DFT results

BeHg2Te3 (space group Cmc21), point defect Li_Hg; hybrid DFT (HSE06); (0/-) level relative to the valence band maximum 0.02 eV; (0/-) level's depth below the conduction band minimum 1.20 eV
ZnAg2SiTe4 (space group I-4), point defect H_i, growth conditions giving the lowest defect formation energy; r2SCAN+rVV10 with HSE06 band edges; formation energy at the VBM for charge state +1 1.18 eV; formation energy at the VBM for charge state -1 2.23 eV
CaP2O6 (space group Cc), point defect C_O, crystallographic site 4a located at 0.11, 0.1, 0.54; DD-RSH-CAM; (2+/+) level relative to the valence band maximum 3.03 eV; (2+/+) level's depth below the conduction band minimum 7.47 eV; (+/0) level relative to the valence band maximum 5.55 eV; (+/0) level's depth below the conduction band minimum 4.95 eV; (0/-) level relative to the valence band maximum 6.09 eV; (0/-) level's depth below the conduction band minimum 4.41 eV
C, interstitial Zr (Zr_i) diffusion, diamond-cubic, neutral; RPA+ on r2SCAN's orbitals (remark: r2SCAN's barrier changed by +0.37 eV from the smaller supercell to the larger, so it may not be converged in the cell's size); Em (3D) 3.24 eV
ZnO, (F_O + Vac_Zn) complex; PBE0; (+/0) level relative to the valence band maximum 0.73 eV; (0/-) level relative to the valence band maximum 1.13 eV
LaAg3P2S8 (space group C2/c), interstitial H, in the growth that favours it most; r2SCAN with HSE06 band edges; formation energy at the VBM for charge state +1 0.12 eV; formation energy at the VBM for charge state 0 2.19 eV; formation energy at the VBM for charge state -1 3.63 eV
Sr2CoB2O6 (space group C2/m), (11-2)-oriented surface, top layer O, then O and Sr; r2SCAN+U; ESS − EV (filled surface states) 0.13 eV; mean in-plane tensile surface stress 0.8 N/m
NaUO3 (space group Pnma), (001) surface, ending in 2 O over O, from the bulk band edges; hybrid DFT (HSE06); EA 1.95 eV
SrNb0.75Ge0.25O3 (space group Pm-3m), random solid solution; DFT (r2SCAN); atomic volume 12.8 A^3/atom
Ho3TbS6 (space group P21/m), point defect N_S, on the 2e position, fractional coordinates 0.4, 0.25, 0.56; r2SCAN with HSE06 band edges (remark: further charges may be stable); zero-phonon line for electron capture in charge state 0 1.60 eV; lattice relaxation energy for electron capture by the 0 charge state 0.68 eV; mean phonon energy of the q → q − 1 electron-capture transition with q = 0 28 meV; Huang–Rhys factor (lower bound) for electron capture in the 0 charge state 24.4; classical activation energy for non-radiative electron capture by a centre of charge 0 0.31 eV; luminescence band maximum for radiative capture of an electron by the defect with charge 0 0.92 eV
NaPO3NH3 (space group P63), point defect Vac_O; r2SCAN with HSE06 band edges (remark: further charges may be stable); unpaired electron count at charge +2 0.00; unpaired electron count at charge +1 1; unpaired electron count at charge 0 0.00
NiGa2Se4 (space group P-3m1), (0001) surface, ending in Se over Ga, from the bulk band edges; r2SCAN+rVV10; ionisation energy 4.87 eV
Ir2S3 (space group Pbcn), P on S's site, site 4c at 0 0.55 0.25, in the growth that favours it most; r2SCAN with HSE06 band edges; midgap formation energy 0.98 eV
Cu2TeS3 (space group Cc), (010) surface, ending in CuS over S, from the bulk band edges; hybrid DFT (HSE06); EA 3.69 eV
Ti2RbBr9 (space group P2/c), point defect Sr_Rb; r2SCAN+rVV10 with HSE06 band edges (remark: further charges may be stable); 0–0 transition energy for hole capture starting from charge state 0 1.84 eV; reorganization energy for hole capture by the q = 0 defect 0.34 eV; avg. phonon energy (h⁺ capture at q = 0) 29 meV; lower-bound estimate of the Huang–Rhys parameter S for hole trapping in charge state 0 11.8; classical barrier for nonradiative hole capture in charge state 0 1.65 eV; peak photon energy emitted if hole capture by the 0 charge state is radiative 1.50 eV
Na4CdU3N8 (space group R-3m), In on Cd's site, in equilibrium with the phases into which the crystal would decompose; r2SCAN with HSE06 band edges (remark: further charges may be stable); formation energy at the VBM for charge state +1 -1.47 eV; formation energy at the VBM for charge state 0 0.44 eV